Simulation summary

| formula | space group | system | method | remark | result |
|---|---|---|---|---|---|
| Mn2CuAuIn8 | P422, #89 | - | GGA-PBEsol | - | near-Fermi-level density of states (DOS, window half-width ≈ 0.4 eV) 0.538 states/eV per atom; spin polarization around the Fermi energy 1.77 %; maximum spin magnetic moment on a single atom 3.331 μB |
| Ti2Pd2GeSi | Pmn21 | on the lattice of Ti2Ni2GeSi | DFT-LDA | doubtful: the average over energy may be far from the value at the Fermi level itself, and can even change the other way | near-Fermi-level density of states (DOS, window half-width ≈ 0.4 eV) 0.392 states/eV per atom |
| YFe4Al8 | I4/mmm | +0.8% biaxial strain in the (001) plane | GGA-PBEsol | - | near-Fermi-level density of states (DOS, window half-width ≈ 0.4 eV) 0.570 states/eV per atom; spin polarization around the Fermi energy -28.16 %; maximum spin magnetic moment on a single atom 1.404 μB; E_strain 1.657 meV/atom; mean biaxial stress (tension positive) 2.413 GPa |
| TaNbW2Se8 | Pmm2, #25 | under biaxial strain of -1.2% in the (010) plane | SCAN | - | near-Fermi-level density of states (DOS, window half-width ≈ 0.4 eV) 0.340 states/eV per atom |
| TiZn2 | P6_3/mmc, #194 | - | GGA-PBE | doubtful | near-Fermi-level density of states (DOS, window half-width ≈ 0.4 eV) 0.672 states/eV per atom |
| Ta2PAsO10 | Pm, #6 | P = 10 GPa | DFT-LDA | doubtful | near-Fermi-level density of states (DOS, window half-width ≈ 0.4 eV) 0.075 states/eV per atom |
| TaHf2Si3C6 | P3m1, #156 | - | GGA-PBE | doubtful: the average over energy may be far from the value at the Fermi level itself, and can even change the other way | near-Fermi-level density of states (DOS, window half-width ≈ 0.4 eV) 0.176 states/eV per atom |
| ZrCo6Ge3Si3 | P-6m2 | +1.6% uniaxial strain along [1-100], other dimensions held | r²SCAN | - | near-Fermi-level density of states (DOS, window half-width ≈ 0.4 eV) 0.572 states/eV per atom; E_strain 3.171 meV/atom; uniaxial normal stress (compression negative) 5.194 GPa |
| Pd3Ni5Si8 | Cm, #8 | +1.5% uniaxial strain parallel to [001] | GGA-PBE | - | near-Fermi-level density of states (DOS, window half-width ≈ 0.4 eV) 0.313 states/eV per atom; E_strain 1.413 meV/atom; uniaxial normal stress (compression negative) 1.960 GPa |
| ZrWB4 | P-6m2, #187 | - | WC | - | near-Fermi-level density of states (DOS, window half-width ≈ 0.4 eV) 0.192 states/eV per atom |
| MgCuMn4O8 | F-43m, #216 | - | GGA-PBE | doubtful | near-Fermi-level density of states (DOS, window half-width ≈ 0.4 eV) 0.493 states/eV per atom; spin polarization around the Fermi energy -81.47 % |
| ZnMnTe2 | Pmmm, #47 | - | GGA-PBE | - | near-Fermi-level density of states (DOS, window half-width ≈ 0.4 eV) 0.289 states/eV per atom; maximum spin magnetic moment on a single atom 4.000 μB |